Simulation summary

Ni interstitial in a-ZrO2, charge q = 0, average of all cells; PBEsol on r2SCAN geometries (remark: not checked against measurements; a learned potential made the glass); Em (10 Å, from lowest-energy site): 1.59 eV
Ni interstitial in a-SrTiO3, charge q = +2, average of all cells; r2SCAN+rVV10 on r2SCAN geometries (remark: not checked against measurements; a learned potential made the glass); Em (10 Å, from lowest-energy site): 2.13 eV
Co interstitial in a-WO3, charge q = +3, average of all cells; r2SCAN+rVV10 on r2SCAN geometries (remark: not checked against measurements; a learned potential made the glass; a saddle is unconfirmed; a lower path may be missing); Em (10 Å, from lowest-energy site): 2.96 eV
an extra Co atom in amorphous Nb2O5, charge +2, mean over cells; PBEsol on r2SCAN geometries (remark: not checked against measurements; a learned potential made the glass); Em (10 Å, from lowest-energy site): 1.41 eV
an extra Ge atom in amorphous InGaZnO4, charge +4, mean over cells; DD-PBE0 on r2SCAN geometries (remark: not checked against measurements; a learned potential made the glass; a lower path may be missing); Em (10 Å, from lowest-energy site): 4.13 eV
an extra Mo atom in hydrogenated amorphous carbon (a-C:H) with 36% H, charge 0, mean over cells; DD-PBE0 on r2SCAN geometries (remark: not checked against measurements; the glass is a bond-switching model; an electronic state is unsure; may be too low, as a lower state was found); Em (10 Å, from lowest-energy site): 3.98 eV
extra Ir atom in organosilicate glass (SiCOH) with CH2 as a quarter of its bridges, charge q = 0, average of all cells; HSE06 on r2SCAN geometries (remark: not checked against measurements; the glass is a bond-switching model; a saddle is unconfirmed; a lower path may be missing); Em (10 Å, from lowest-energy site): 3.23 eV
an extra Ir atom in hydrogenated amorphous silicon carbonitride (SiCN:H) with 39% H, charge +1, mean over cells; DD-PBE0 on r2SCAN geometries (remark: not checked against measurements; the glass is a bond-switching model; a lower path may be missing; an electronic state is unsure); Em (10 Å, from lowest-energy site): 3.75 eV
W interstitial in a-In2O3, charge q = +6, average of all cells; PBEsol on r2SCAN geometries (remark: not checked against measurements; a learned potential made the glass; a saddle is unconfirmed; a lower path may be missing); Em (10 Å, from lowest-energy site): 6.26 eV
added Zn atom in a-SiBCN (8% H), charge q = 0, average of all cells; r2SCAN (remark: not checked against measurements; the glass is a bond-switching model; the guest binds to a flaw of the glass in some cells); Em (10 Å, from lowest-energy site): 3.26 eV
Ni interstitial in a-Zr2Al2O7, charge q = 0, average of all cells; DD-PBE0 on r2SCAN geometries (remark: not checked against measurements; a learned potential made the glass; charge or spin leaves the guest in some cells; an electronic state is unsure); Em (10 Å, from lowest-energy site): 1.86 eV
added Ta atom in organosilicate glass (SiCOH), methyl-to-silicon ratio 2:3, charge q = 0, average of all cells; HSE06 on r2SCAN geometries (remark: not checked against measurements; the glass is a bond-switching model; charge or spin leaves the guest in some cells; a saddle is unconfirmed; a lower path may be missing; an electronic state is unsure); Em (10 Å, from lowest-energy site): 5.76 eV